Calculated properties

We ran HISS on Au substituting for Ag in AgCu2 (Fd-3m) (1 in 8) and found that its density of states within about 0.4 eV of the Fermi level is 0.225 states/eV per atom. When MgAg₂Zn (Fm-3m) is calculated with r2SCAN+rVV10+SOC, the density of states within about 0.4 eV of the Fermi level is 0.262 states/eV per atom. We ran LDA on La₃IrO₇ (Cmcm) and found that its density of states within about 0.4 eV of the Fermi level is 0.496 states/eV per atom, its spin polarisation near the Fermi level is -18.36 % and its largest spin moment on one atom is 0.796 μB. When HfZr₇Fe₂Ni₂As₄ (Cm) is calculated with BEEF-vdW, the density of states within about 0.4 eV of the Fermi level is 0.805 states/eV per atom. When Ta₂WPt (Ama2) is calculated with r²SCAN, the density of states within about 0.4 eV of the Fermi level is 0.907 states/eV per atom and the energy of mixing from W3Pt and Ta3Pt in the Pm-3n structure is -12.33 meV/atom. When the point defect F_O (site 3 of 8) in NbTi₃O₈ (Cm) (substitution level 1/24) is calculated with r²SCAN, the density of states within about 0.4 eV of the Fermi level is 0.594 states/eV per atom. We ran vdW-DF3-opt2 on CsCl-type ruthenium monoaluminide and found that its density of states within about 0.4 eV of the Fermi level is 0.769 states/eV per atom. When the neutral point defect Vac_Mo in VRuMo₂O₁₀ (P4) (28 atoms per supercell) is calculated with PBEsol, the density of states within about 0.4 eV of the Fermi level is 0.218 states/eV per atom, the spin polarisation near the Fermi level is 33.44 %, the net spin moment of the cell is 1.33 μB and the largest spin moment on one atom is 0.226 μB. We ran HSEsol on the point defect Sr_K (8-fold site) in K₃ZnF₆ (I4/m) (substitution level 1/9) and found that its density of states within about 0.4 eV of the Fermi level is 0.362 states/eV per atom. When Sn substituting for Al (site 1 of 2) in MgZr12Al3 (P4/mmm) (1 in 6) is calculated with MS0, the density of states within about 0.4 eV of the Fermi level is 0.899 states/eV per atom. When the point defect Y_Lu in LuPt₂Si₂ (P4/nmm) (substitution level 1/8) is calculated with N12, the density of states within about 0.4 eV of the Fermi level is 0.441 states/eV per atom. When the point defect Pb_In (next to 9 In) in CoIn₈ (P31m) (substitution level 1/24) is calculated with vdW-DF2, the density of states within about 0.4 eV of the Fermi level is 0.529 states/eV per atom. When a neutral As vacancy in MoPAs (C2/m) (36-atom cell) is calculated with PBEsol, the density of states within about 0.4 eV of the Fermi level is 0.399 states/eV per atom. We ran optB88-vdW on the neutral point defect V_Ti (next to 4 C and 2 N) in Ti₅CN₄ (I4/mmm) (50 atoms per supercell) and found that its density of states within about 0.4 eV of the Fermi level is 0.370 states/eV per atom. When the point defect C_N (site 2 of 4) in HfZr₇N₈ (P-6m2) (C doping level: 12.5%) is calculated with OFR2, the density of states within about 0.4 eV of the Fermi level is 0.264 states/eV per atom. We ran r²SCAN on the point defect Ga_Sn (next to 4 Hf, 4 Nb and 1 Zr) in HfZrNb₂Sn₂ (I4mm) (substitution level 1/10) and found that its density of states within about 0.4 eV of the Fermi level is 0.589 states/eV per atom. We ran MS-PBEl on a neutral V-on-Ge antisite in Sc2V2Ge2N (I4/mmm) (35-atom cell) (remark: doubtful) and found that its density of states within about 0.4 eV of the Fermi level is 0.606 states/eV per atom, its spin polarisation near the Fermi level is -3.15 %, its net spin moment of the cell is 3.427 μB and its largest spin moment on one atom is 2.254 μB. When Cr₃B₂ (P4/mbm) is calculated with HSE06, the density of states within about 0.4 eV of the Fermi level is 0.498 states/eV per atom. We ran r²SCAN on the point defect Fe_Pt in L12 VPt₃ (substitution level 1/24) (remark: doubtful: the run may have ended in a false, metastable or unconverged electronic or spin state) and found that its density of states within about 0.4 eV of the Fermi level is 0.847 states/eV per atom, its spin polarisation near the Fermi level is 53.68 %, its net spin moment of the cell is 16 μB and its largest spin moment on one atom is 3.182 μB. When TaNi₂S₃ (P2₁/m) is calculated with rev-vdW-DF2, the density of states within about 0.4 eV of the Fermi level is 0.641 states/eV per atom. When the point defect Hf_Sc in Sc₂TiRh₅B₂ (P4/mbm) (substitution level 1/8) is calculated with r2SCAN+SOC, the density of states within about 0.4 eV of the Fermi level is 0.295 states/eV per atom. We ran BEEF-vdW on the point defect Ir_V in A15 V₃Pd (Pm-3n) (substitution level 1/24) and found that its density of states within about 0.4 eV of the Fermi level is 1.318 states/eV per atom. When the neutral point defect Pᵢ in tetragonal germanium monophosphide (I4mm) (32 atoms per supercell) is calculated with HSE06, the density of states within about 0.4 eV of the Fermi level is 0.225 states/eV per atom. When Sb substituting for Se (site 4 of 4) in 4H-NbSe2 (P-6m2) (1 in 24) is calculated with GFN1-xTB (tight binding), the density of states within about 0.4 eV of the Fermi level is 1.105 states/eV per atom. When a neutral N vacancy in Ti4InBiN2 (P-6m2) (32-atom cell) is calculated with r²SCAN, the density of states within about 0.4 eV of the Fermi level is 0.674 states/eV per atom. When the neutral point defect V_La in CaLaAgSi₃ (Fmmm) (24 atoms per supercell) is calculated with r2SCAN+SOC, the density of states within about 0.4 eV of the Fermi level is 0.283 states/eV per atom. We ran PBEsol on the neutral point defect V_Ni in FePt₄Ni₄ (I4/mmm) (27 atoms per supercell) and found that its density of states within about 0.4 eV of the Fermi level is 1.135 states/eV per atom, its spin polarisation near the Fermi level is -21.85 %, its net spin moment of the cell is 19.76 μB and its largest spin moment on one atom is 3.042 μB. When a neutral Au vacancy (next to 4 Ag and 8 Au) in Au3Ag2 (I4/mmm) (25-atom cell) is calculated with HSE06, the density of states within about 0.4 eV of the Fermi level is 0.219 states/eV per atom. We ran LDA on Hf₂Mn₃Ge₄ (Fmmm) and found that its density of states within about 0.4 eV of the Fermi level is 0.561 states/eV per atom, its spin polarisation near the Fermi level is 13.87 % and its largest spin moment on one atom is 1.825 μB. We ran rMS-RPBEl on the neutral point defect Ga_Pt (next to 4 Hf and 8 Pt) in HfPt₆Ga (P4/mmm) (32 atoms per supercell) and found that its density of states within about 0.4 eV of the Fermi level is 0.308 states/eV per atom. We ran HSE12s on Re substituting for W in TiW3 (R-3m) (1 in 24) and found that its density of states within about 0.4 eV of the Fermi level is 0.617 states/eV per atom. When a neutral P-on-Cl antisite in La5Cu4P4O4Cl2 (I4/mmm) (38-atom cell) is calculated with r²SCAN (remark: doubtful: a missing or small moment may come from starting with too little spin, or none), the density of states within about 0.4 eV of the Fermi level is 0.377 states/eV per atom.